Simulation summary

formula  theory  remark  result
SiO on the Ru/Si-terminated CsCl-type RuSi(110) surface  detailed balance with unit sticking on optB88-vdW//rev-vdW-DF2  the same calculation in rev-vdW-DF2 missed its lab check on binding energies; a pose that displaces a surface atom is lower  lg(k_des/s⁻¹) at T = 200 °C -3.6; lg(k_des/s⁻¹) at T = 300 °C -0.3; lg(k_des/s⁻¹) at T = 400 °C 2.0
gas-phase dissociative electron attachment e⁻ + Mo(NtBu)Br2 → MoBr2 + NtBu⁻  PBE0-D3(BJ)//ωB97X-D3(BJ)  not checked against measurements  thermodynamic threshold (T = 0 K) 4.59 eV